Computed values

crystal; space group; system; functional; remark; result
BaSr2MgSi2O8; P-3m1; holes; HSE06 + SOC; -; "thermopower at 300 K for a doping level of 1e+18 cm⁻³ 734 μV K⁻¹; thermopower at 300 K for a doping level of 1e+19 cm⁻³ 536 μV K⁻¹; thermopower at 300 K for a doping level of 1e+20 cm⁻³ 340 μV K⁻¹; thermopower at 300 K for a doping level of 1e+21 cm⁻³ 164 μV K⁻¹"
monoclinic N₃PSi; P2₁, No. 4; -; r²SCAN; signs depend on the cell's orientation; "second-harmonic generation coefficient d23 -2.20 pm/V; second-harmonic generation coefficient d22 1.99 pm/V; second-harmonic generation coefficient d16 -1.27 pm/V; second-harmonic generation coefficient d14 -0.02 pm/V"
In(TeO3)F; P21/c; -; r2SCAN+rVV10; -; "In phonon band center 169 1/cm; Te phonon band center 187 1/cm; O phonon band center 445 1/cm; F phonon band center 242 1/cm"
ZnZrNb2O8; P2; at 600 K; r²SCAN; -; "intragranular κ_lat along the a axis (grain size 100 nm) 2.0 W/(m K); lattice thermal conductivity along the b axis within a single 100 nm grain 1.4 W/(m K); κL ∥ c (within one 100 nm grain) 2.5 W/(m K)"